r2SCAN+rVV10 run on vacancy-compensated Y-doped ZnO in the layered hexagonal phase, kept flat, with 8.33% Y and 4.17% vacancies per cation site, 0 GPa, Zn₄₂Y₄O₄₈ quasirandom supercell, single configuration finished: effective coordination number of Zn = 4.3, mean bond length of Zn = 2.021 Å, effective coordination number of Y = 4.6, mean bond length of Y = 2.179 Å, effective coordination number of O = 4.2, mean bond length of O = 2.036 Å
r2SCAN+rVV10 run on zinc-blende phase of Zn₀.₆₇Mg₀.₃₃O in which lithium substitution for 8.33% of the cations is compensated by vacancies on 4.17% of the oxygen sublattice, 0 GPa, Zn₂₈Mg₁₆Li₄O₄₆ quasirandom supercell, single configuration finished: effective coordination number of Zn = 3.8, mean bond length of Zn = 1.956 Å, effective coordination number of Mg = 4.0, mean bond length of Mg = 1.960 Å, effective coordination number of Li = 3.2, mean bond length of Li = 1.903 Å
r2SCAN+rVV10 run on rock-salt Zn₀.₆₇Mg₀.₃₃O with 4.17% Al substitution and 2.08% compensating cation vacancies (both per cation site), 0 GPa, Zn₂₉Mg₁₆Al₂O₄₈ quasirandom supercell, single configuration finished: effective coordination number of Zn = 5.9, mean bond length of Zn = 2.118 Å, effective coordination number of Mg = 5.9, mean bond length of Mg = 2.099 Å, effective coordination number of Al = 5.8, mean bond length of Al = 1.946 Å